Q: What does r2SCAN ΔSCF on r2SCAN+rVV10 geometries give for a C atom (in C3NiO3; bonded to O and Ni; one of 3 alike) of the adsorbed product of the step Ni(CO)4 → Ni(CO)3* + CO on α-cristobalite SiO2 (101) with silanol number αOH = 4.9 nm⁻² (single silanols) (surface concentration Γ = 0.61 nm⁻²) (remark: not checked against measurements; the product may have lower forms)?
A: The initial-state contribution to the C 1s core-level shift relative to C bonded to O and Ni in gaseous Ni(CO)4 is -0.36 eV.

Q: What does PBEsol on HSE06 geometries give for the Cl–Ga complex (ClO–GaZr) in m-ZrO2 (charge -1, spin 1/2, on the O site with 3 Zr at a mean 2.09 Å, about C1 symmetry, nucleus: Zr with 7 O at 2.05 to 2.30 Å, 5.64 Å from the atom with the most spin) (remark: hardly checked against measurements for such a metal; this charge is never the stable one; much of the isotropic part may be the PAW potential's error; the isotropic part is numerically unsure by about 3 MHz; the orbital term is left out, and may be large; the isotropic part lacks core polarization)?
A: The isotropic component of the ⁹¹Zr hyperfine tensor is -6.79 MHz.

Task: estimate the r2SCAN result for sulfur on the nitrogen site near the interface of Si3N4 on polar-face GaN (3.9 Å into the GaN from its (0001) gallium-face interface with Si3N4 (interface 1)) (remark: one site in one model; shallow levels aren't counted).
Answer: equilibrium defect charge state across the full band gap of GaN 1 e

Q: What does r2SCAN give for a Ga atom (bonded to 5 O; 3.37 Å from the defect) at interstitial H (charge -1; as H on metal; nearest metals In at 1.8 Å, In at 2.2 Å, Zn at 2.8 Å, In at 3.2 Å and Ga at 3.4 Å) in non-crystalline In–Ga–Zn oxide with [In]:[Ga]:[Zn] = 3:2:1 (remark: such values missed their lab check; a learned potential made the glass; usually not the lowest form at this charge)?
A: The ⁷¹Ga quadrupole coupling constant (C_Q) is 22.9 MHz and the electric field gradient asymmetry parameter is 0.79.

Task: estimate the PBEsol result for Bi_5 on clean ZrN(100) (most stable configuration found, no reaction with the surface) (remark: the same calculation in r2SCAN+rVV10 missed its lab check; the program warned about an electronic state).
Answer: energy per atom to break the cluster up completely into isolated adatoms on the surface 0.00 eV, adatom detachment energy (one atom, final state an isolated adatom) 0.03 eV, per-atom atomisation energy of the adsorbed cluster into gas-phase atoms, leaving the clean slab 3.09 eV and splitting energy into 3-atom + 2-atom adsorbed clusters 0.67 eV

Task: estimate the r2SCAN result for a Ga atom (bonded to 4 O; 3.92 Å from the defect) at an O vacancy with one H 3.9 Å away (charge +1; as H on metal; the missing O was bonded to 3 Ga; the metals nearest to the vacant site are Ga at 1.8 Å, Ga at 2.1 Å, Ga at 2.4 Å, Ga at 2.9 Å and Ga at 3.2 Å) in amorphous Ga-Zn mixed oxide with a molar Ga-to-Zn ratio of 5:1 (remark: such values missed their lab check; a learned potential made the glass).
Answer: ⁷¹Ga quadrupole coupling constant (C_Q) -19.8 MHz and electric field gradient asymmetry parameter 0.30

Task: estimate the LAK on r2SCAN geometries result for an O atom (bonded to 2 Ga and 1 Zn; 3.68 Å from the defect) at interstitial H (charge -1; as a hydroxyl; nearest metals Zn at 2.4 Å, Ga at 2.4 Å, Ga at 2.4 Å, Zn at 2.5 Å and Ga at 2.6 Å) in amorphous Ga-Zn mixed oxide with a molar Ga-to-Zn ratio of 2:1 (remark: such values missed their lab check; a learned potential made the glass; metals trap two of the electrons; includes a lasting rearrangement of the glass).
Answer: NQCC C_Q for ¹⁷O 5.31 MHz

Task: estimate the HSE06 on r2SCAN geometries result for an O atom (bonded to 1 In and 2 Ga; 3.90 Å from the defect) at an O vacancy with two H 4.0 and 5.8 Å away (charge +2; as one H on metal and a hydroxyl; the missing O was bonded to 3 Ga; the metals nearest to the vacant site are Ga at 2.1 Å, Ga at 2.2 Å, Ga at 2.6 Å, Ga at 2.8 Å and Ga at 3.0 Å) in amorphous In-Ga mixed oxide with a molar In-to-Ga ratio of 1:5 (remark: such values missed their lab check; a learned potential made the glass; includes a lasting rearrangement of the glass).
Answer: NQCC C_Q for ¹⁷O 6.55 MHz

Task: estimate the r2SCAN+rVV10 result for the reaction Al(CH3)3(g) → Al(CH3)2* + CH3* (dissociative adsorption; Al(CH3)2 goes to the Sb atom and CH3 to the Al atom) at two bonded surface atoms (bare Al and bare Sb) on clean AlSb(110) (1.61 nm² cell) (remark: this method missed its lab check on barriers).
Answer: activation barrier from the adsorbed state 0.17 eV, transition state energy with respect to the isolated reactants -1.04 eV and reverse activation barrier Ea(rev) 0.33 eV

Task: estimate the PBEsol ΔSCF on r2SCAN geometries result for the Al–Li complex (Al_Ga–Li_i) in GaN (charge +1, atom: Li with 3 N at 1.95 to 1.97 Å and 6 Ga at 2.31 to 2.41 Å, part of the defect) (remark: such values missed their lab check, which had only other elements).
Answer: Li 1s core-level binding energy shift relative to substitutional Li on the Ga site in charge state -2 3.75 eV

Task: estimate the HSE06 result for a missing oxygen atom with 2 added fluorine atoms near the Si(001)/Si4O5N2 interface (within non-crystalline Si4O5N2, 4.7 Å from interface no. 1) (remark: one site in one model; the defect moves or rebonds away from this site; its rebonding leaves an atom further out short of a bond; its depth differs with its charge; not checked against measurements).
Answer: binding energy of 2 F atoms with respect to free atoms, positive for bound, Fermi level at the Si valence-band edge 12.08 eV

Task: estimate the r2SCAN on r2SCAN+rVV10 geometries result for the reaction Si-C + H2S → Si-SH + H-C of one molecule with one Si-C bond in non-crystalline SiC hydrogenated to 42 at.% H (cell formula Si40C44H60) (avg. over 3 typical bond sites) (remark: barely checked against measurements; the glass is a bond-switching model; probably about 0.2 eV too low, to judge by coupled cluster on molecules; many such bonds gave no path).
Answer: ΔE‡ (relative to the separated gas molecule and glass) 3.54 eV and Ea (from the molecule's lowest state next to the bond) 2.95 eV

Task: estimate the CCSD(T)//ωB97X-D3(BJ) result for gas-phase PH3⁺ formation via e⁻ + Co(CO)2(NO)(PH3) → Co(CO)2(NO) + PH3⁺ + 2e⁻ (remark: not checked against measurements; some of this molecule's thresholds have a large triples correction).
Answer: 0 K thermochemical threshold energy 11.36 eV

Task: estimate the ωB97M-V/SMD//B3LYP-D4 result for the aqueous cleavage of the Si-O bond of Si(OH)3-OH by OH⁻ (2 further explicit waters, etchant at 1 mol/L, associative path) (remark: this method missed its lab check; the change with temperature is unreliable).
Answer: largest free energy barrier at 80 °C measured from the reactants or any preceding minimum 46.5 kJ/mol and log10(k_Eyring/s⁻¹) per bond at 80 °C with 1 mol/L etchant 6.0

Q: What does r2SCAN+rVV10 give for the band of the O-C stretch of CH3 bonded to O (one mode per cell) at the reacting site before the step OMe* → H2C=O* + H* (earlier: OMe is adsorbed alone) on pristine Ru(0001) slab (cell area 1.0 nm²) (remark: not checked against measurements)?
A: The surface-normal component of the infrared intensity per cell is 56 km/mol.

Q: What does r2SCAN+rVV10 give for a polar Pca2_1 Hf0.5Zr0.5O2(001) slab between the (110) faces of two silver electrodes shorted together (abrupt monodomain MFM stack, ordered alloy of 8 cation layers, fcc Ag strained to the ferroelectric's lattice, P with respect to cubic fluorite, layers numbered from tail to head of P) (remark: not checked against measurements; the electrode is strained by up to 6.8%; an electrode reconstructed)?
A: The N(EF) in cation plane 7 is 0.0013 per eV per cation and the N(EF) in cation plane 8 is 0.026 per eV per cation.